Computed values

According to HISS, a two-dimensional structure of InSb5Te9 (space group Cm, no. 8) (2-layer-thick film) has a calculated Eg of 0.61 eV.

At the DD-RSH-CAM level, a neutral cadmium monovacancy (site 4 of 5) in Cd5ZnS6 (space group Pm, no. 6) (supercell of 24 atoms) shows a calculated HOMO-LUMO energy gap ΔEHL of 0.000 eV, a total magnetization of the cell of 2 Bohr magnetons and a maximum spin magnetic moment on a single atom of 0.327 Bohr magnetons.

According to PBEsol, La2NiAu2 (space group C2/m, no. 12) has a bulk modulus K of 79 GPa.

According to r2SCAN, Hf4Ti4C5 (space group R3m) (remark: doubtful: the average over energy may be far from the value at the Fermi level itself, and can even change the other way) has a near-Fermi-level density of states (DOS, window half-width ≈ 0.4 eV) of 0.435 states/eV per atom.

According to r2SCAN, Zr2MoSi6 (space group C222, no. 21) has a near-Fermi-level density of states (DOS, window half-width ≈ 0.4 eV) of 0.264 states/eV per atom.

According to PBEsol+DMFT, the (010) surface of Fe3B (space group Pnma, no. 62) (9.8 Å thick) has a maximum long-time d-shell magnetic moment in the paramagnetic phase of 2.307 Bohr magnetons and a largest instantaneous d-shell magnetic moment of 2.606 Bohr magnetons.

At the PBEsol level, the (001) surface of GdScGe (space group I4/mmm, no. 139) (15.5 Å thick) shows a surface energy of 0.89 J m⁻².

According to HISS, the (100) surface of NiCu3 (space group I4/mmm) (5.3 Å film) has a near-Fermi-level density of states (DOS, window half-width ≈ 0.2 eV) of 0.212 states/eV per atom.